monoclinic Ga2Te5 in #12, gap: own, wavelength: 589, thickness: 500; r2SCAN+rVV10 with independent particles and r2SCAN+rVV10's gap; absorption coefficient at 589 nm: 42.52 per μm; photovoltaic efficiency limit for an absorber thickness of 500 nm: 11.5 %; ε∞ (IPA): 14.16